Al₃Ni₉C [P4/mmm], (001)-plane biaxial strain: -1.2%
functional: GGA-PBE
cell parameter a: 3.664 Å
cell parameter along the c axis: 10.69 Å
theoretical density: 7.188 g/cm3
average nearest-neighbor distance: 2.235 Å
shortest bond length from Ni to its first coordination sphere: 1.832 Å
distance from Ni to its farthest first-shell neighbor: 2.591 Å

AgYO₃ [P6₃cm], pressure: 8 GPa
functional: GGA-PBE
cell parameter a: 6.360 Å
cell parameter along the c axis: 11.40 Å
theoretical density: 6.110 g/cm3
average nearest-neighbor distance: 2.073 Å
shortest bond length from Y to its first coordination sphere: 2.267 Å
distance from Y to its farthest first-shell neighbor: 2.378 Å

MnLi₄Te₃O₁₂ [P2]
functional: PBE+U
cell parameter a: 5.009 Å
b-axis length: 8.844 Å
cell parameter along the c axis: 5.149 Å
β angle of the conventional unit cell: 93.30 °

alpha2-AlTi₃
functional: r²SCAN
cell parameter a: 5.747 Å
cell parameter along the c axis: 4.630 Å
theoretical density: 4.277 g/cm3
average nearest-neighbor distance: 2.809 Å
shortest bond length from Ti to its first coordination sphere: 2.804 Å
distance from Ti to its farthest first-shell neighbor: 2.943 Å
experiment: a = 5.782, c = 4.629 Å (α2, D0_19), density 4.2 g/cm³

FeSrNO₂ [P4/mmm], pressure: 2.5 GPa
functional: GGA-PBEsol
cell parameter a: 3.910 Å
cell parameter along the c axis: 3.536 Å
theoretical density: 5.819 g/cm3
average nearest-neighbor distance: 2.017 Å
shortest bond length from O to its first coordination sphere: 1.955 Å
distance from O to its farthest first-shell neighbor: 1.955 Å

ordered Cd₀.₅Zn₀.₅O [R3m]
functional: r²SCAN
cell parameter a: 3.362 Å
cell parameter along the c axis: 34.04 Å
theoretical density: 6.272 g/cm3
average nearest-neighbor distance: 2.036 Å

Fe4GeSi4 [P21/m]
functional: GGA-PBE
cell parameter a: 5.797 Å
b-axis length: 3.240 Å
cell parameter along the c axis: 12.35 Å
β angle of the conventional unit cell: 100.2 °

GaCuPCl [I2₁2₁2₁]
functional: GGA-PBE
cell parameter a: 5.649 Å
b-axis length: 5.789 Å
cell parameter along the c axis: 10.73 Å
theoretical density: 3.778 g/cm3
average nearest-neighbor distance: 2.316 Å
shortest bond length from P to its first coordination sphere: 2.214 Å

TlSbPBr [R3m], +1.6% biaxial strain in the (0001) plane
functional: GGA-PBEsol
cell parameter a: 4.036 Å
cell parameter along the c axis: 23.59 Å
theoretical density: 6.541 g/cm3
average nearest-neighbor distance: 2.895 Å
shortest bond length from Tl to its first coordination sphere: 3.108 Å
distance from Tl to its farthest first-shell neighbor: 3.161 Å

ordered LiTa₀.₅Nb₀.₅O₃ [R3], R3-ordered, unlike-pair fraction 100%
functional: GGA-PBE
cell parameter a: 5.189 Å
cell parameter along the c axis: 13.96 Å
theoretical density: 5.874 g/cm3
average nearest-neighbor distance: 1.940 Å

Cu₃MgS₄ [P4mm], pressure: 12 GPa
functional: GGA-PBE
cell parameter a: 6.177 Å
cell parameter along the c axis: 3.212 Å
theoretical density: 4.651 g/cm3
average nearest-neighbor distance: 2.308 Å
shortest bond length from S to its first coordination sphere: 2.260 Å
distance from S to its farthest first-shell neighbor: 2.267 Å

ordered In₀.₈Al₀.₂P [Cm], under uniaxial strain of -0.75% in the [010] direction
functional: GGA-PBEsol
cell parameter a: 13.59 Å
b-axis length: 4.068 Å
cell parameter along the c axis: 10.04 Å
theoretical density: 4.398 g/cm3
average nearest-neighbor distance: 2.469 Å
shortest bond length from P to its first coordination sphere: 2.369 Å